Compound  System  Method  Density of states within about 0.2 eV of the Fermi level [states/eV per atom]
NiTe  sheet, two layers, turned 180°, Te over a deeper Te  DFT-LDA  0.813